Computed values

| crystal | system | method | remark | net Ru growth per cycle (200 °C) [atoms/nm²] | net Ru growth per cycle (300 °C) [atoms/nm²] | net Ru growth per cycle (400 °C) [atoms/nm²] |
|---|---|---|---|---|---|---|
| ruthenium thermal ALD on the Ru(10-15) surface by alternating Ru(DMBD)(CO)3 and O2 pulses | doses: 10 Pa for 2 s then 100 Pa for 10 s, with 5 s purges, dmbd: 2,3-dimethylbutadiene | a mean-field microkinetic model on optB88-vdW//rev-vdW-DF2 (worse than guessing on published processes) | this model missed its lab check; every site acts as a step edge in the model; the precursor already loosens a ligand as it lands; the model has no sink for the precursor's carbon, so any that stays limits growth; saturation is unsure, as dense layers rebuild the surface; self-limited growth | 9.0 | 17 | 5.5 |